ordered Ga₀.₅Al₀.₅Sb [P4̄m2], Na on the Al site (Na_Al), ordered phase of the alloy by DD-RSH-CAM => closest sodium–antimony distance, charge state 0 2.84 Å, displacement of Na from the lattice site in charge state 0 0.59 Å, closest sodium–antimony distance, charge state -1 2.82 Å, displacement of Na from the lattice site in charge state -1 0.22 Å, closest sodium–antimony distance, charge state -2 2.78 Å, displacement of Na from the lattice site in charge state -2 0.02 Å